Computed values

## Ce6CoSn2 (P-62m)
DFT-PBEsol results
DOS near EF (about ±0.4 eV): 3.788 states/eV per atom
Γ-point frequency of the computational cell's topmost phonon branch: 167.2 cm-1

## tetragonal Fe3Co4Pt2Ni (P4mm)
DFT-r2SCAN results
DOS near EF (about ±0.4 eV): 0.554 states/eV per atom
spin polarization near the Fermi level: -55.80 %
maximum spin magnetic moment on a single atom: 3.121 Bohr magnetons

## trigonal Li3PrSb2 (P-3m1)
DFT-r2SCAN results
DOS near EF (about ±0.2 eV): 0.830 states/eV per atom
spin polarization near the Fermi level: 86.80 %
maximum spin magnetic moment on a single atom: 2.240 Bohr magnetons

## rhombohedral Sc2GaAl2N5 (R3m), V_{Al}^0 defect (site 1 of 2), relative to the pure elements, supercell of 40 atoms
DFT-r2SCAN results
remark: doubtful
defect formation enthalpy ΔHf: 8.18 eV

## orthorhombic WAlO4 (Cmmm)
DFT (LDA) results
DOS near EF (about ±0.4 eV): 0.206 states/eV per atom

## TiTaGe (P-62m)
rSCAN results
DOS near EF (about ±0.4 eV): 0.748 states/eV per atom

## tetragonal ScCoBN (P4/nmm), V_{N}^0 defect, supercell of 32 atoms
DFT-HSE06 results
DOS near EF (about ±0.4 eV): 0.204 states/eV per atom

## trigonal In3Au3PdSn2 (P3m1), As_{Sn} defect (10-fold site), 1 out of 8
DFT-PBEsol results
DOS near EF (about ±0.4 eV): 0.368 states/eV per atom

## monoclinic Ti2Mo6CN3 (C2)
DFT (LDA) results
DOS near EF (about ±0.4 eV): 0.478 states/eV per atom

## cubic Pt4SeS3 (Pm-3m)
DFT (LDA) results
remark: doubtful: it includes the strain energy of another functional's geometry
heat of formation: -0.09 eV atom⁻¹

## tetra-auricupride (AuCu), W_{Cu} defect, 1 out of 16
DFT-r2SCAN results
energy of substitution: 2.45 eV

## tetragonal Sr4SbP2 (I-42d)
DFT-PBEsol results
DOS near EF (about ±0.4 eV): 0.762 states/eV per atom

## monoclinic Pt4Pd3Al (C2/m), Ga_{Al} defect, 1 out of 4
DFT-r2SCAN results
a-axis lattice constant: 5.535 Å
unit-cell edge length b: 5.536 Å
lattice parameter c: 8.233 Å
doped-site bond distance d_avg, averaged over the 12 nearest neighbours: 2.735 Å
per-atom volume change ΔV/V0: 0.151 %

## monoclinic Pt2AgB (P21/m), (110)-oriented surface, slab thickness = 12.5 Å
HSEsol results
theoretical energy gap: 0.00 eV

## tetragonal AuCu2AlS4 (I-42m), V_{Al}^0 defect, relative to the pure elements, supercell of 32 atoms
DFT-HSE06 results
remark: doubtful: it includes the strain energy of another functional's geometry
defect formation enthalpy ΔHf: 5.60 eV

## tetragonal RuNi4Al5 (P4/mmm), (101)-oriented surface, slab thickness = 11.4 Å
DFT (LDA) results
DOS near EF (about ±0.2 eV): 0.550 states/eV per atom